Simulation summary

Bi2Ca3 (space group P-3m1), for T = 600 K / r2SCAN+rVV10 / cubic forces at classical thermal displacements percent of harmonic: 29 / four phonon percent of heat carrying phonons scattering: 19 / tunnelling percent of conductivity: 13
Cu2B2Se3S (space group C2), for T = 600 K / r2SCAN meta-GGA / cubic forces at classical thermal displacements percent of harmonic: 23 / four phonon percent of heat carrying phonons scattering: 11 / tunnelling percent of conductivity: 7
CrVO4-type TiPO4 (space group Cmcm), at 300 K / r2SCAN+U / cubic forces at classical thermal displacements percent of harmonic: 13 / four phonon percent of heat carrying phonons scattering: 4 / tunnelling percent of conductivity: 2
TiNa8As4 (space group Fd-3m), for T = 300 K / r2SCAN meta-GGA / cubic forces at classical thermal displacements percent of harmonic: 22 / four phonon percent of heat carrying phonons scattering: 10 / tunnelling percent of conductivity: 21